Nb2FeCa3O9 in P-3m1, trigonal, pressurized to 3 GPa by DFT-PBEsol (remark: doubtful: the run may have ended in a false, metastable or unconverged electronic or spin state) => electronic DOS in a window of about ±0.4 eV centered on the Fermi energy 0.165 states/eV per atom, spin polarisation near the Fermi level -75.55 %, maximum spin magnetic moment on a single atom 3.552 μB
BaLa2Ir in R-3m, +0.5% biaxial strain in the (0001) plane by DFT-HSE06 => V/N 42.2 A^3/atom